Computed values

CaInSn2 (P4/mmm); r2SCAN; CIELAB lightness L*: 90; color coordinate a*: 1; CIE b*: 1; CIELAB chroma C*: 1
FeO6Sr2W (P-1); r2SCAN+U; iron 3d occupation number per atom: 6.1; centre of gravity of the occupied Fe 3d states with respect to the top of the valence band: -3.50 eV; tungsten 5d occupation number per atom: 3.0; centre of gravity of the occupied W 5d states with respect to the top of the valence band: -6.01 eV; oxygen 2p occupation number per atom: 5.1; centre of gravity of the occupied O 2p states with respect to the top of the valence band: -4.04 eV
Ag6In (R-3); r2SCAN (remark: elastically unstable); single-crystal elastic constant C11: 140 GPa; single-crystal elastic constant C12: 75.7 GPa; single-crystal elastic constant C13: 61.6 GPa; single-crystal elastic constant C33: 157 GPa; single-crystal elastic constant C44: 13.4 GPa; single-crystal elastic constant C14: 13.4 GPa
HfTaCo2Ir2Zn2 (P-4m2); r2SCAN; mean Bader atomic volume of hafnium: 12.1 Å^3; mean Bader atomic volume of tantalum: 12.7 Å^3; mean Bader atomic volume of cobalt: 12.9 Å^3; mean Bader atomic volume of iridium: 20.9 Å^3; mean Bader atomic volume of zinc: 11.3 Å^3
Ge2Ni4ScSi2Zr2 (Immm); r2SCAN; average volume per atom: 14.6 Å3/atom
C11H8N3NiS4 (P-1); r2SCAN+rVV10 shifted to the HSE06 gap; n∞: 2.13; ε∞: 4.53; long-wavelength refractive-index anisotropy: 0.712; refractive-index anisotropy at 589 nm: 1.061; photon energy at which the direct absorption coefficient reaches 1 μm⁻¹: 1.68 eV; computed absorption edge offset above Eg: 0.61 eV
MnRu4V3 (R-3m); r2SCAN; ⟨q_Bader⟩(V): 1.15 e; ⟨q_Bader⟩(Mn): 0.62 e; ⟨q_Bader⟩(Ru): -1.02 e
Cl8CrNaPb2 (P2/m); r2SCAN+U+rVV10 shifted to the HSE06 gap; n∞: 1.98; ε∞: 3.91; real part of the complex refractive index at 589 nm: 2.06; long-wavelength refractive-index anisotropy: 0.009; refractive-index anisotropy at 589 nm: 0.022; Abbe value: 15
Ag2Ba2Mg (C2/m); r2SCAN; Ba-5d N(EF) per eV per Ba atom: 0.95; Ag-4d N(EF) per eV per Ag atom: 0.027
Ag2GeTe3 (Cc); r2SCAN+rVV10; electron DOS mass mde: 0.083 mₑ; CB effective density of states at 300 K: 6e+17 cm⁻³; ΔE to next CB: 0.56 eV; hole effective mass: 0.42 mₑ; valence-band density-of-states effective mass: 1.3 mₑ; NV (300 K): 3.8e+19 cm⁻³
Zr5VRu4 (P4/mmm), 99Ru Mössbauer spectrum; r2SCAN; mean IS (vs. metallic Ru): -0.05 mm/s
Co2InLa6 (C2/m); r2SCAN; indium 5s occupation number per atom: 1.3; barycentre of the filled part of the In 5s band referenced to the Fermi energy: -5.18 eV; indium 5p occupation number per atom: 2.2; barycentre of the filled part of the In 5p band referenced to the Fermi energy: -1.12 eV